Calculated properties

Formula; Symmetry; System; Theory; Remark; Result
Mo(111) with adsorbed CC(O)CHC(C)O; -; -; RPBE//rev-vdW-DF2; the same calculation in rev-vdW-DF2 missed its lab check; formation energy taking CH4(g), H2O(g) and H2(g) as reference states 6.86 eV
MoSi2; #139; free-standing (101) slab, 0.59 nm thick,, 6 atomic layers thick, terminated on each side by Si 0.99 Å above the next Mo plane before relaxation, ordered top-side Cl adsorption at 7.4×10¹⁴ atoms/cm², [1-1-1] transport at 300 K; RPBE on rescaled r2SCAN geometries; "not checked against measurements; the adsorbed atoms are so close that they probably repel and overlap"; "width-normalised ballistic conductance for a chemical potential shift of -0.2 eV 2.27 G₀/nm; width-normalised ballistic conductance for a chemical potential shift of -0.1 eV 2.55 G₀/nm; width-normalised ballistic conductance for a chemical potential shift of +0.1 eV 2.63 G₀/nm; width-normalised ballistic conductance for a chemical potential shift of +0.2 eV 2.28 G₀/nm"
Ge(100)-(2×1):H with one H bonded to each Ge of every dimer; -; "band of the Mo-Cl stretch of Cl bonded to Mo (mixed with the skeletal bend at Mo bonded to Cl, Ge and two O; one mode per cell) at the reacting site after the step Ge-H* + MoO2Cl2 → Ge-MoO2Cl* + HCl, in-plane cell area of 1.3 nm²"; rev-vdW-DF2; "not checked against measurements; the product may have lower forms"; IR band intensity per simulation cell (electric field along the surface normal) 8.7 km/mol
gaseous tin tetrafluoride (SnF4); -; "F atom (bonded to Sn; one of 4 alike), in the isolated-molecule limit"; PBEsol ΔSCF on r2SCAN+rVV10 geometries; -; "F 1s photoelectron peak position on a vacuum-referenced binding-energy scale calibrated with one experimental line 692.90 eV; F 1s core-level shift (CLS) from the line of F bound to H in gas-phase HF -1.40 eV"
V_O near the a-Al2O3/a-InGa3Zn2O8 interface; -; 0.8 Å into the amorphous InGa3Zn2O8 from interface 2, total charge +1, reaction: H in the O vacancy → the vacancy + H on a nearby anion; HISS + transition-state theory with a kT/h prefactor; "one path at one site in one model; not checked against measurements"; "log10(k_f/s⁻¹) with zero-point energy correction at 125 °C -14.2; log10(k_f/s⁻¹) with zero-point energy correction at 400 °C -2.9; log10(k_reverse [s⁻¹]) at 125 °C, incl. ZPE 1.6; log10(k_reverse [s⁻¹]) at 400 °C, incl. ZPE 6.5"
a-In-Zn-O (In:Zn = 1:2) containing an H_i defect; -; -; DFT-HSE06; "a learned potential made the glass; not checked against measurements; the RPA puts such levels lower in energy; some of its traps are shallow in r2SCAN, and may ionise in a larger cell"; σ[ε(+1/-1)] over samples, each charge at its lowest-energy site 0.10 eV
a-Ga-Zn-O (Ga:Zn = 2:1) containing an F_i defect; -; site occupied as fluoride at defect charge -1, F bound 1.96 Å from Ga and 1.99 Å from Zn, electron chemical potential at the CBM, ½F2 reference state; HSE06 (relaxed in HSE06); "a learned potential made the glass; not checked against measurements; one site in one model"; energy of formation for charge state -1 -3.37 eV
the gas-phase oxidative addition PtCl2(CO) + H2O → PtH(OH)Cl2(CO); -; -; transition-state theory with Eckart tunneling on ωB97M-V//ωB97X-D3(BJ); "this method missed its lab check on rates; may be far slower at low pressure; the pair may be trapped as a complex"; "common logarithm of the limiting high-pressure reaction probability per collision at 100 °C -16.8; common logarithm of the limiting high-pressure reaction probability per collision at 200 °C -14.1; common logarithm of the limiting high-pressure reaction probability per collision at 300 °C -12.4; common logarithm of the limiting high-pressure reaction probability per collision at 400 °C -11.1"